AuFeSr₂O₆ in R3̄, #148, (112̄0) surface plane, 11.2 Å film | HSE06 (remark: not the ground state; doubtful) | EA 6.2 eV
AlGa₃Pt₄La₂ in P4̄m2, #115 | r2SCAN | cell length a 4.320 Å | lattice parameter c 10.45 Å